Simulation summary

[HSE06-D3(BJ)//r2SCAN+rVV10] SiO₂(101) (α-cristobalite, 4.9 single silanols/nm²), reaction O-SiH2(NHtBu)* + NH2 → O-SiH(NHtBu)* + NH3 (hydrogen abstraction by a radical; following O-H* + SiH2(NHtBu)2 → O-SiH2(NHtBu)* + tBuNH2; the grafted Si is bonded to one O of the surface), 1.63 nm² cell (remark: not checked against measurements; no other adsorption site was searched): adsorption energy before reaction (negative if bound) = -0.50 eV